DFT results

r2SCAN+rVV10 gives the reaction Mo(CO)6 → Mo(CO)5* + CO at a full inhibitor layer of pivalic acid (bound by tBuCOOH + OH* → C5H9O2* + H2O; 2.8 per nm²), less one molecule per cell, on a-SiO<sub>2</sub> (4.1 OH/nm²) (1.45 nm² cell) (remark: one patch of a glass that a learned potential made; the slab has a lower form) a Bader charge of the reacting O atom at the transition state of -1.50 e, a Bader charge of the reacting Mo atom at the transition state of 1.44 e and a Bader charge of the reacting C atom at the transition state of 1.17 e.